DFT results

Q: What does r2SCAN+rVV10 give for SmAsTe (space group Pnma, orthorhombic)?
A: The hole mass (along a) is 0.23 m_e, the hole mass (along b) is 0.34 m_e and the hole mass (along c) is 1.1 m_e.

Task: estimate the r2SCAN result for Sc5SeS5 (space group C2/m, monoclinic).
Answer: width of hyperbolic range 0.00 eV and mean interband ε2 from 800 to 2500 nm 11

Task: estimate the r2SCAN result for NaAcO2 (space group I41/amd).
Answer: mean electron mass 0.39 m_e

Task: estimate the r2SCAN+rVV10 result for CuUBr6 (space group C2, monoclinic).
Answer: mean electron mass 7.30 m_e

Q: What does r2SCAN+rVV10 shifted to the HSE06 gap give for C12H14AgF6N6Sb (space group C2/c, monoclinic)?
A: The refractive index at long wavelengths is 1.76, the electronic permittivity is 3.10, the refractive index at 589 nm is 1.82, the birefringence at long wavelengths is 0.238, the birefringence at 589 nm is 0.299 and the Abbe number is 13.

Q: What does r2SCAN give for Co2NiRh (space group I4/mmm, tetragonal)?
A: The quadrupole coupling size (Ni) is 6.70 MHz, the highest NQR line (Ni) is 3.35 MHz, the field gradient Vzz (Rh) is 1.26 ×10²¹ V/m² and the field gradient's asymmetry (Rh) is 0.00.

Task: estimate the r2SCAN result for Mg3IrPd2Sn3 (space group P-62m, hexagonal).
Answer: wavelength (dip in reflectance) 440 nm and reflectance (dip in reflectance) 44 %

Task: estimate the r2SCAN result for PdS (space group P42/mmc, tetragonal).
Answer: states at the Fermi level 0.065 per eV per atom

Task: estimate the r2SCAN+rVV10 shifted to the HSE06 gap result for K2AmCl6 (space group P21/c).
Answer: refractive index at long wavelengths 1.81, electronic permittivity 3.29, refractive index at 589 nm 1.95, birefringence at long wavelengths 0.048, birefringence at 589 nm 0.401 and onset of direct absorption at 1 per μm 1.92 eV

Task: estimate the r2SCAN result for HfIrZn (space group Cmcm, orthorhombic).
Answer: states at Fermi level with spin-orbit coupling 0.34 per eV per atom and cohesive energy with spin-orbit coupling 5.45 eV/atom

Task: estimate the r2SCAN result for Sr2NiPd3Sn4 (space group P-4m2, tetragonal).
Answer: mean Bader charge (Sr) 1.42 e, mean Bader charge (Ni) -0.42 e, mean Bader charge (Pd) -0.93 e and mean Bader charge (Sn) 0.09 e

Q: What does r2SCAN give for Pd6PtAu5 (space group Cmmm, orthorhombic)?
A: The reflectance (450 nm) is 54 %, the reflectance (550 nm) is 61 %, the reflectance (633 nm) is 65 % and the reflectance (650 nm) is 66 %.